Ba-Pt-Au compound Ba2PtAu (space group #38)
functional: r²SCAN
incompressibility: 40 GPa

lead chromium oxide (Pb3CrO6) (space group #11)
functional: r²SCAN+U
incompressibility: 40 GPa

Sr2CdSbP (space group Cmc21)
functional: r²SCAN+rVV10
incompressibility: 43 GPa

sodium actinium selenide (NaAc3Se4) (space group #221)
functional: r²SCAN+rVV10
incompressibility: 62 GPa

strontium copper phosphide (SrCu5P2) (space group #166)
functional: r²SCAN
incompressibility: 89 GPa

nickel gallium silicide (Ni6GaSi) (space group #225)
functional: r²SCAN
incompressibility: 222 GPa

gadolinium copper oxide (GdCu2O4) (space group #15)
functional: r²SCAN+U
incompressibility: 170 GPa

thiospinel CuZr2S4
functional: r²SCAN+rVV10
incompressibility: 99 GPa

niobium beryllium carbide (Nb3BeC) (space group #63)
functional: r²SCAN
incompressibility: 208 GPa

Pb2P2S6 (space group #14)
functional: r²SCAN+rVV10
incompressibility: 38 GPa

Zr2MoSi2 (space group P4/mbm)
functional: r²SCAN
incompressibility: 172 GPa

lithium molybdenum oxide (Li3MoO4) (space group #59)
functional: r²SCAN
incompressibility: 94 GPa

Sr2Cu(PO4)2 (space group #12)
functional: r²SCAN+U
incompressibility: 74 GPa

Ba-Ca-Rh compound Ba2CaRh (space group #71)
functional: r²SCAN+rVV10
incompressibility: 15 GPa

Mg-Ta-Rh compound Mg3TaRh4 (space group #47)
functional: r²SCAN
incompressibility: 147 GPa

Co8Ge (space group I4/mmm)
functional: GGA-PBEsol
incompressibility: 228 GPa

strontium scandium oxide (SrSc2O4) (space group #62)
functional: r²SCAN
incompressibility: 155 GPa

Th3C2O (space group Immm)
functional: r²SCAN
incompressibility: 156 GPa

yttrium copper silicide (YCuSi) (space group #194)
functional: GGA-PBEsol
incompressibility: 104 GPa

RuSi4P4 (space group #1)
functional: r²SCAN
incompressibility: 128 GPa

Cu2SiS3 (space group #36)
functional: r²SCAN+rVV10
incompressibility: 92 GPa

NiAs2O6 (space group #162)
functional: r²SCAN+U
incompressibility: 175 GPa

Sr2CuSb2O8 (space group #12)
functional: r²SCAN+U
incompressibility: 109 GPa

Hf2N2S (space group #71)
functional: r²SCAN
incompressibility: 144 GPa